Simulation summary

formula, space group, system, method, remark, workfunction [eV]
MgRuGa2, P21/c, "(010) surface, 11.1 Å film", r²SCAN, -, 4.63
PdZn3, I4/mmm, "(100) surface, 9.4 Å film", GGA-PBEsol, -, 4.46
tetragonal Au2Yb, #139, "(1 1 0) face, 7.8 Å film", GGA-PBEsol, -, 3.55
YbAu2Si2, -, "(100) film, about 11 Å thick, with Ni for the outermost Au", GGA-PBEsol, -, 4.15
monoclinic RuSbAs, #14, "(1 1 0) face, 12.4 Å film", GGA-PBEsol, -, 4.63
orthorhombic Sn2Cu, #62, "(1 0 0) face, 5.3 Å film", HSEsol, doubtful, 4.26
rhombohedral Al2ZnBa, #166, "(11-20) face, 6.5 Å film", HSE, -, 3.14
tetragonal RuSr2LiO6, #87, "(1 0 0) face, 8.2 Å film", DFT-LDA, "doubtful: the cells may differ in a second way, such as a distortion that only some of them made, so their differences needn't come from the stated change", 5.80
tetragonal GaPdNb, #107, "(1 1 0) face, 10.2 Å film", TM, -, 4.27
orthorhombic Co7Ti2, #69, "(0 0 1) face, 11.6 Å film", r²SCAN, doubtful, 4.59
BiAlSe, -, "substitutional Te impurity at the Bi site (TeBi) in a sheet, 1 in 12", BEEF-vdW, -, 3.72
TaSn, P213, "(001) surface, 10.8 Å film", HSE03, -, 4.07
rhombohedral Zn2IrSr, #166, "(11-20) face, 10.7 Å film", OFR2, -, 3.49
AuAsTe, -, "(010)-oriented film, about 8 Å thick (on the ordered crystal's own axes), with Sb for the outermost As", r²SCAN, -, 4.53
AuCu2Zn, Pmm2, "(110) surface, 10.8 Å film", r²SCAN, -, 4.87
hexagonal InPt2Ba, #194, "(10-10) face, 4.0 Å film", r²SCAN+SOC, -, 2.47
tetragonal Mo5Nb4Ta, #123, "(1 1 0) face, 4.5 Å film", HSE, -, 4.44
ScZrInGa, P4mm, "(110) surface, 6.5 Å film", r²SCAN, -, 3.78
Ti3Co2, P4/mmm, "(110) surface, 6.2 Å film", GGA-PBEsol, -, 4.08
rhombohedral Al2Co3Mo3, #155, "(10-10) face, 8.0 Å film", SOGGA, -, 4.51
orthorhombic ZnCo6Ti5, #71, "(0 0 1) face, 6.2 Å film", r²SCAN, doubtful, 4.52
tetragonal Al2Pd5Y, #139, "(1 0 0) face, 8.2 Å film", GGA-PBEsol, -, 4.31
tetragonal Pb2Pd, #140, "(1 0 0) face, 13.8 Å film", r²SCAN, -, 3.82
Pd13Sn2, P-1, "(100) surface, 9.0 Å film", mBEEF, -, 4.76
ScRuIn, P-62m, "(10-10) surface, 4.4 Å film", MS1, -, 3.91
trigonal CoFe2, #164, "(10-10) face, 3.4 Å film", HSE, doubtful, 3.95
monoclinic CrWV3, #12, "(0 0 1) face, 5.8 Å film", r²SCAN, -, 3.82
LaAg2Al2, I4/mmm, "(100) surface, 4.5 Å film", HSE12s, -, 3.79
tetragonal InIr4Y5, #123, "(1 1 0) face, 4.7 Å film", r²SCAN+SOC, -, 3.27
orthorhombic PtGe2, #58, "(1 1 0) face, 4.2 Å film", GGA-PBEsol, -, 4.91
hexagonal Hf2Si, #189, "(10-10) face, 6.3 Å film", r²SCAN, -, 3.98
hexagonal InAuNi2, #183, "(10-10) face, 5.8 Å film", GGA-PBEsol, -, 4.44